First-principles data

compound & system & functional & remark & shortest Y–O bond [Å] & maximum bond distance r$_{max}$(Y–O) [Å] & bond length between surface Y and adsorbate Cl [Å] \\
\hline
surface-hydroxylated bixbyite-structured Y$_{2}$O$_{3}$(111) bearing 3.1 bridge-bonded OH per nm² & surface Y atom (bonded to 5 O, and to Cl of the adsorbate; 1.5 Å below the adsorbate-free surface's top heavy atom; one of 3 alike) beside the adsorbed product of the step O-H* + TiCl4 → O-TiCl3* + HCl, adsorbate coverage of 0.52 per nm² & r2SCAN+rVV10 & the product may have lower forms & 2.24 & 2.30 & 3.11 \\